Hf2Sn2Te3SSe4 (#1)
functional: PBEsol
electron effective mass: 0.60 m_0

AlGa3PAs2Sb (#8)
functional: PBE
remark: doubtful: the gap is so narrow that the bands may be inverted
electron effective mass: 0.03 m_0

Sn3SiO8 (#3)
functional: PBE+D3
electron effective mass: 0.20 m_0

MnBi2Te4 (#166), two-dimensional (2D) nanosheet, 2 monolayers
functional: PBE+D3(BJ)
electron effective mass: 0.65 m_0